Q: What does r2SCAN+rVV10 give for PtNbSe₂Te₂ (No. 10)?
A: The theoretical energy gap is 0.00 eV.

Q: What does DFT (r2SCAN) give for Ag5MnF8 (P-1)?
A: The maximum atom-resolved spin moment is 3.780 μB.

Q: What does PBE+D3(BJ) give for SbScSe₂Te (No. 160)?
A: The density is 5.729 g/cc, the avg. NN distance r_NN is 2.791 Å, the a-axis lattice constant is 3.984 Å, the unit-cell edge length c is 28.61 Å and the mean bond length between the Sc site and its 6 nearest neighbours is 2.816 Å.

Task: estimate the DFT-PBE result for V₂TaNbO₈ (No. 6) (+0.5% (001) biaxial strain).
Answer: a-axis lattice constant 4.750 Å, b 3.050 Å, unit-cell edge length c 9.418 Å, density 6.131 g/cc, avg. NN distance r_NN 1.931 Å and shortest center-to-vertex distance in the Ta coordination polyhedron 1.894 Å

Q: What does DFT-PBE give for TaScO₄ (No. 115) (remark: doubtful: it includes the strain energy of another functional's geometry)?
A: The heat of formation is -3.00 eV atom⁻¹.

Q: What does MACE-MPA-0 (machine-learned potential) give for Ru₂ZrBa₃O₉ (No. 123)?
A: The heat of formation is -2.36 eV atom⁻¹.

Q: What does DFT (r2SCAN) give for ordered TiGe₀.₂₅Si₁.₇₅ (No. 5)?
A: The V/N is 14.2 Å³/atom.

Task: estimate the PBE0@PBE result for Ga2AlSb3 (Imm2) (at 3 GPa).
Answer: theoretical smallest direct gap 1.861 eV